Simulation summary

According to harmonic transition-state theory on r²SCAN+rVV10//rev-vdW-DF2, the reaction Rh(acac)(cod)* → Rh(cod)* + acac* on Rh(111) precovered with 5.7 NH per nm² (1.57 nm² cell, acac: acetylacetonate, cod: 1,5-cyclooctadiene) (remark: the same calculation in rev-vdW-DF2 missed its lab check on clean surfaces' barriers; the slab's lower magnetic state isn't used; may be too fast, as any rise to the separated fragments isn't counted) has a log10 of the forward rate constant in s⁻¹ at 200 °C of 5.2, a log10 of the forward rate constant in s⁻¹ at 300 °C of 6.3, a log10 of the forward rate constant in s⁻¹ at 400 °C of 7.1 and a common logarithm of the reaction probability per surface collision from the gas phase at 300 °C, layer blocking not included of 0.0. At the harmonic transition-state theory on optB88-vdW//rev-vdW-DF2 level, the MoF5 + SiH3 → MoF4 + SiH3F reaction with all species adsorbed on Si-terminated Mo3Si(110) (remark: the same calculation in rev-vdW-DF2 missed its lab check on barriers) shows a log10 of the forward reaction rate per site in s⁻¹ at unit coverages and 200 °C of 7.3, a log10 of the forward reaction rate per site in s⁻¹ at unit coverages and 300 °C of 8.3 and a log10 of the forward reaction rate per site in s⁻¹ at unit coverages and 400 °C of 8.9. According to harmonic transition-state theory on rev-vdW-DF2, CHC* → C2* + H* on W(110) (remark: this method missed its lab check on barriers) has a log10 of the forward rate constant in s⁻¹ at 200 °C of 3.8, a log10 of the forward rate constant in s⁻¹ at 300 °C of 5.5, a log10 of the forward rate constant in s⁻¹ at 400 °C of 6.7 and a log10 k_b (s⁻¹ per site, unit coverages) at 300 °C of 3.4. According to harmonic transition-state theory on RPBE//rev-vdW-DF2, the reaction Si2H6* → SiH3SiH2* + H* on Si-terminated IrSi(011) (axes b < a < c) (remark: it probably has a faster way to split; the reactant is unbound in this method, so this means little) has a log10 of the forward rate constant in s⁻¹ at 200 °C of 8.1, a log10 of the forward rate constant in s⁻¹ at 300 °C of 8.8 and a log10 of the forward rate constant in s⁻¹ at 400 °C of 9.2. At the harmonic transition-state theory on rev-vdW-DF2 level, the step in which adsorbed CH3NC(CH3)O and adsorbed O react to give adsorbed CH3C(O)NCH2 and adsorbed OH on Ru(10-15) (remark: this method missed its lab check on barriers) shows a log10 of the forward reaction rate per site in s⁻¹ at unit coverages and 200 °C of -4.6, a log10 of the forward reaction rate per site in s⁻¹ at unit coverages and 300 °C of -1.7, a log10 of the forward reaction rate per site in s⁻¹ at unit coverages and 400 °C of 0.4 and a log10 k_b (s⁻¹ per site, unit coverages) at 300 °C of 1.0. According to harmonic transition-state theory on RPBE//rev-vdW-DF2, the reaction MoO(OH)* + H* → MoO* + H2O* on Mo/Si-terminated tetragonal MoSi2(110) (remark: the saddle is only one stage's, and another may be higher; DFT didn't follow the whole path) has a log10 of the forward reaction rate per site in s⁻¹ at unit coverages and 200 °C of -5.9, a log10 of the forward reaction rate per site in s⁻¹ at unit coverages and 300 °C of -2.5, a log10 of the forward reaction rate per site in s⁻¹ at unit coverages and 400 °C of -0.2 and a log10 k_b (s⁻¹ per site, unit coverages) at 300 °C of 10.6. According to harmonic transition-state theory on r²SCAN+rVV10//rev-vdW-DF2, the reaction Cu(cyclo[CCHCHCHCH])* → Cu* + cyclo[CCHCHCHCH]* on Al-terminated θ-CuAl2(001) (remark: the same calculation in rev-vdW-DF2 missed its lab check on barriers; the saddle has no imaginary mode on a rigid slab; the surface itself rearranges) has a log10 of the forward rate constant in s⁻¹ at 200 °C of 11.5, a log10 of the forward rate constant in s⁻¹ at 300 °C of 11.7 and a log10 of the forward rate constant in s⁻¹ at 400 °C of 11.8. At the harmonic transition-state theory on rev-vdW-DF2 level, the reaction acac* + HCOOH* → Hacac* + HCOO* on Mo(321) (Hacac: acetylacetone (enol), acac: acetylacetonate) (remark: this method missed its lab check on barriers; the barrier may be too low, as DFT didn't follow the whole path) shows a log10 of the forward reaction rate per site in s⁻¹ at unit coverages and 200 °C of 2.7, a log10 of the forward reaction rate per site in s⁻¹ at unit coverages and 300 °C of 4.2, a log10 of the forward reaction rate per site in s⁻¹ at unit coverages and 400 °C of 5.3 and a log10 k_b (s⁻¹ per site, unit coverages) at 300 °C of 2.7. According to harmonic transition-state theory on r²SCAN+rVV10//rev-vdW-DF2, the dissociation of adsorbed AlH(CH3)Br into adsorbed AlHBr and CH3 on the Al-terminated Al3Ti(110) surface (remark: the same calculation in rev-vdW-DF2 missed its lab check on barriers; the saddle is mainly another motion than the bond's breaking) has a log10 of the forward rate constant in s⁻¹ at 200 °C of 7.1, a log10 of the forward rate constant in s⁻¹ at 300 °C of 8.0, a log10 of the forward rate constant in s⁻¹ at 400 °C of 8.6, a log10 k_b (s⁻¹ per site, unit coverages) at 300 °C of 11.8 and a log10 of the probability of reaction per surface impingement from the gas at 300 °C of 0.0. According to harmonic transition-state theory on r²SCAN+rVV10//rev-vdW-DF2, the dissociation of an adsorbed C6 chain into 2 adsorbed CCC fragments on the Ir(111) surface (chain-C6: a chain of bare carbon atoms) (remark: the same calculation in rev-vdW-DF2 missed its lab check on barriers) has a log10 of the forward rate constant in s⁻¹ at 200 °C of -7.9, a log10 of the forward rate constant in s⁻¹ at 300 °C of -4.2, a log10 of the forward rate constant in s⁻¹ at 400 °C of -1.7 and a log10 k_b (s⁻¹ per site, unit coverages) at 300 °C of 0.2. According to harmonic transition-state theory on RPBE//rev-vdW-DF2, the reaction Al(CH3CH(CH2)CH3)Cl2* → Al(CH3CH(CH2)CH3)Cl* + Cl* on Al-terminated RuAl(100) has a log10 of the forward rate constant in s⁻¹ at 200 °C of 9.1, a log10 of the forward rate constant in s⁻¹ at 300 °C of 9.8, a log10 of the forward rate constant in s⁻¹ at 400 °C of 10.3, a log10 k_b (s⁻¹ per site, unit coverages) at 300 °C of 11.6 and a log10 of the probability of reaction per surface impingement from the gas at 300 °C of 0.0. According to harmonic transition-state theory on RPBE//rev-vdW-DF2, the hydrogen-transfer step H2O* + Me-amd* → OH* + HMe-amd* over Ni(111) (HMe-amd: N,N'-dimethylacetamidine, Me-amd: N,N'-dimethylacetamidinate) has a log10 of the forward reaction rate per site in s⁻¹ at unit coverages and 200 °C of 4.8, a log10 of the forward reaction rate per site in s⁻¹ at unit coverages and 300 °C of 5.7, a log10 of the forward reaction rate per site in s⁻¹ at unit coverages and 400 °C of 6.3 and a log10 k_b (s⁻¹ per site, unit coverages) at 300 °C of 11.4. At the harmonic transition-state theory on RPBE//rev-vdW-DF2 level, the decomposition of chemisorbed or physisorbed Ti(NH2)Cl3 to surface-bound Ti(NH)Cl3 and H on N/Ti-terminated TiN(100) shows a log10 of the forward rate constant in s⁻¹ at 200 °C of -1.3, a log10 of the forward rate constant in s⁻¹ at 300 °C of 1.2, a log10 of the forward rate constant in s⁻¹ at 400 °C of 2.9 and a log10 k_b (s⁻¹ per site, unit coverages) at 300 °C of 6.6. At the harmonic transition-state theory on r²SCAN+rVV10//rev-vdW-DF2 level, CH3NC* → CH2NC* + H* on Cu(111) (remark: the same calculation in rev-vdW-DF2 missed its lab check on barriers) shows a log10 of the forward rate constant in s⁻¹ at 200 °C of -1.6, a log10 of the forward rate constant in s⁻¹ at 300 °C of 0.8, a log10 of the forward rate constant in s⁻¹ at 400 °C of 2.5 and a log10 k_b (s⁻¹ per site, unit coverages) at 300 °C of 6.8. At the harmonic transition-state theory on rev-vdW-DF2 level, Rh(CH2CHCH2)(CH2CHCH) dissociation into Rh(CH2CHCH2) and CH2CHCH on the Si-terminated (011) surface of MnP-type RhSi (lattice axes b < a < c) (remark: this method missed its lab check on barriers; the saddle has no imaginary mode on a rigid slab; the barrier may be too low, as DFT didn't follow the whole path) shows a log10 of the forward rate constant in s⁻¹ at 200 °C of 7.7, a log10 of the forward rate constant in s⁻¹ at 300 °C of 8.7, a log10 of the forward rate constant in s⁻¹ at 400 °C of 9.4 and a log10 k_b (s⁻¹ per site, unit coverages) at 300 °C of 5.7. According to harmonic transition-state theory on rev-vdW-DF2, the reaction WCl3* → WCl2* + Cl* on Si-terminated tetragonal WSi2(112) (remark: this method missed its lab check on barriers) has a log10 of the forward rate constant in s⁻¹ at 200 °C of 12.2, a log10 of the forward rate constant in s⁻¹ at 300 °C of 12.3, a log10 of the forward rate constant in s⁻¹ at 400 °C of 12.3 and a log10 k_b (s⁻¹ per site, unit coverages) at 300 °C of 8.5. At the harmonic transition-state theory on r²SCAN+rVV10//rev-vdW-DF2 level, the elementary step H2* + I* → HI* + H* on TaSi2(10-12) with Si termination (remark: the same calculation in rev-vdW-DF2 missed its lab check on barriers; the surface itself rearranges) shows a log10 of the forward reaction rate per site in s⁻¹ at unit coverages and 200 °C of -3.8, a log10 of the forward reaction rate per site in s⁻¹ at unit coverages and 300 °C of -1.4 and a log10 of the forward reaction rate per site in s⁻¹ at unit coverages and 400 °C of 0.2. According to harmonic transition-state theory on RPBE//rev-vdW-DF2, the decomposition of chemisorbed or physisorbed CH3 to surface-bound CH2 and H on Al/Sc-terminated Al3Sc(111) has a log10 of the forward rate constant in s⁻¹ at 200 °C of 2.6, a log10 of the forward rate constant in s⁻¹ at 300 °C of 4.3, a log10 of the forward rate constant in s⁻¹ at 400 °C of 5.6 and a log10 k_b (s⁻¹ per site, unit coverages) at 300 °C of 2.5. According to harmonic transition-state theory on r²SCAN+rVV10//rev-vdW-DF2, the reaction CHC* → C2* + H* on Si-terminated C54-TiSi2(111) (remark: the same calculation in rev-vdW-DF2 missed its lab check on barriers; the surface itself rearranges) has a log10 of the forward rate constant in s⁻¹ at 200 °C of 0.8, a log10 of the forward rate constant in s⁻¹ at 300 °C of 3.0, a log10 of the forward rate constant in s⁻¹ at 400 °C of 4.6 and a log10 k_b (s⁻¹ per site, unit coverages) at 300 °C of 5.8. According to harmonic transition-state theory on r²SCAN+rVV10//rev-vdW-DF2, the elementary step *HI + *O → *OH + *I on the Si-terminated (011) surface of PtSi (lattice parameters b < a < c) (remark: the same calculation in rev-vdW-DF2 missed its lab check on barriers; the surface itself rearranges) has a log10 of the forward reaction rate per site in s⁻¹ at unit coverages and 200 °C of 11.9, a log10 of the forward reaction rate per site in s⁻¹ at unit coverages and 300 °C of 11.8, a log10 of the forward reaction rate per site in s⁻¹ at unit coverages and 400 °C of 11.7 and a log10 k_b (s⁻¹ per site, unit coverages) at 300 °C of -10.4. According to harmonic transition-state theory on optB88-vdW//rev-vdW-DF2, the decomposition of chemisorbed or physisorbed CH3CHCH to surface-bound CH3CCH and H on Al/Rh-terminated RhAl(110) (remark: the same calculation in rev-vdW-DF2 missed its lab check on barriers) has a log10 of the forward rate constant in s⁻¹ at 200 °C of 6.9, a log10 of the forward rate constant in s⁻¹ at 300 °C of 8.0, a log10 of the forward rate constant in s⁻¹ at 400 °C of 8.8 and a log10 k_b (s⁻¹ per site, unit coverages) at 300 °C of 3.5. At the harmonic transition-state theory on optB88-vdW//rev-vdW-DF2 level, H atom transfer from adsorbed Si2H6 to the Si-terminated NbSi2(10-12) surface, leaving SiH3SiH2* (remark: the same calculation in rev-vdW-DF2 missed its lab check on barriers; it probably has a faster way to split) shows a log10 of the forward rate constant in s⁻¹ at 200 °C of 13.0, a log10 of the forward rate constant in s⁻¹ at 300 °C of 13.1, a log10 of the forward rate constant in s⁻¹ at 400 °C of 13.1, a log10 k_b (s⁻¹ per site, unit coverages) at 300 °C of 7.2 and a log10 of the probability of reaction per surface impingement from the gas at 300 °C of 0.0. At the harmonic transition-state theory on rev-vdW-DF2 level, the reaction Al(CH3CH(CH2)CH3)F* → AlF* + CH3CH(CH2)CH3* on Al-terminated γ-TiAl(110) (remark: this method missed its lab check on barriers) shows a log10 of the forward rate constant in s⁻¹ at 200 °C of 7.1, a log10 of the forward rate constant in s⁻¹ at 300 °C of 8.1, a log10 of the forward rate constant in s⁻¹ at 400 °C of 8.7 and a log10 k_b (s⁻¹ per site, unit coverages) at 300 °C of 12.2. According to harmonic transition-state theory on r²SCAN+rVV10//rev-vdW-DF2, Br–H bond cleavage in adsorbed HBr, leaving Br* and H*, on Al3Ta(110) with Al termination (remark: the same calculation in rev-vdW-DF2 missed its lab check on barriers) has a log10 of the forward rate constant in s⁻¹ at 200 °C of 12.2, a log10 of the forward rate constant in s⁻¹ at 300 °C of 12.2, a log10 of the forward rate constant in s⁻¹ at 400 °C of 12.3 and a log10 of the probability of reaction per surface impingement from the gas at 300 °C of -0.1. At the harmonic transition-state theory on RPBE//rev-vdW-DF2 level, the reaction HMe-amd* → Me-amd* + H* on Al/Ni-terminated NiAl(110) (HMe-amd: N,N'-dimethylacetamidine, Me-amd: N,N'-dimethylacetamidinate) (remark: the reactant is unbound in this method, so this means little) shows a log10 of the forward rate constant in s⁻¹ at 200 °C of 13.0, a log10 of the forward rate constant in s⁻¹ at 300 °C of 13.1 and a log10 of the forward rate constant in s⁻¹ at 400 °C of 13.1. At the harmonic transition-state theory on optB88-vdW//rev-vdW-DF2 level, the reaction Al(acac)* → Al* + acac* on Al/Co-terminated CoAl(110) (acac: acetylacetonate) (remark: the same calculation in rev-vdW-DF2 missed its lab check on barriers) shows a log10 of the forward rate constant in s⁻¹ at 200 °C of -6.0, a log10 of the forward rate constant in s⁻¹ at 300 °C of -2.7, a log10 of the forward rate constant in s⁻¹ at 400 °C of -0.5 and a log10 k_b (s⁻¹ per site, unit coverages) at 300 °C of 8.2. According to harmonic transition-state theory on optB88-vdW//rev-vdW-DF2, the reaction Mo(HCl)(NH)Cl3* → Mo(NH)Cl3* + HCl* on Mo/N-terminated β-Mo2N(001) (remark: the same calculation in rev-vdW-DF2 missed its lab check on barriers; only an estimate, as no saddle converged) has a log10 of the forward rate constant in s⁻¹ at 200 °C of 9.0, a log10 of the forward rate constant in s⁻¹ at 300 °C of 9.7 and a log10 of the forward rate constant in s⁻¹ at 400 °C of 10.1. According to harmonic transition-state theory on rev-vdW-DF2, CH2CHC* -> CHCHC* + H* on δ-Ni2Si(100) with Ni termination, in the b < a < c setting (remark: this method missed its lab check on barriers) has a log10 of the forward rate constant in s⁻¹ at 200 °C of 4.4, a log10 of the forward rate constant in s⁻¹ at 300 °C of 5.9, a log10 of the forward rate constant in s⁻¹ at 400 °C of 6.9 and a log10 k_b (s⁻¹ per site, unit coverages) at 300 °C of 5.8.